Crystal; System; Functional; Remark; ¹⁷O QCC (C_Q) [MHz]
amorphous phase of InGaZnO4 (3 K/ps quench); O atom (bonded to 1 In, 1 Ga and 2 Zn at 1.87 to 2.24 Å), quenched, defect-free, sample ID 2; LAK on r2SCAN geometries; "such values missed their lab check; a learned potential made the glass"; -2.87